## Pd3Te2 (space group R32)
DFT (r2SCAN) results
unit-cell edge length a: 6.801 angstrom
c lattice constant: 8.049 angstrom
crystal density: 8.876 g cm⁻³
avg. NN distance rNN: 2.682 angstrom
lab value: Pd3Te2 (Rh3Te2 type, Cmcm): density 9.87 g/cm³ (X-ray density, X-ray diffraction)

## Cs4SiGeS6 (space group Cm)
DFT (LDA) results
hole eff. mass (directional harmonic avg.): 1.463 m0
energy relative to the composition-weighted average of Cs2SiS3 and Cs2GeS3 in their C2/m forms: 0.673 meV/atom

## B5N3PAs (space group Imm2), +2.25% shear strain between [001] and [100]
DFT (PBEsol) results
lowest zone-centre optic mode frequency (negative when imaginary): 164.0 cm-1

## InCu2Sn4 (space group R-3m), +2% biaxial strain in (11-20), no Poisson relaxation
HSE12 results
calculated energy gap: 0.00 eV

## SnGe3Si6 (space group I-4m2)
PET-MAD-S 1.6 (machine-learned potential) results
bulk modulus K: 76 GPa

## BaSr3SnGe3 (space group Pmm2)
HISS results
calculated energy gap: 0.00 eV

## ScAlN2 (space group R3m), +2% biaxial strain in the (0001) plane
PET-OMAD-S (machine-learned potential) results
total energy per atom referenced to zero strain: 9.441 meV/atom
mean in-plane normal stress in the tension-positive convention: 5.886 GPa

## Nb4PdAg (space group Cmmm)
DFT (r2SCAN) results
average DOS within approximately ±0.2 eV of the Fermi level: 0.555 states/eV per atom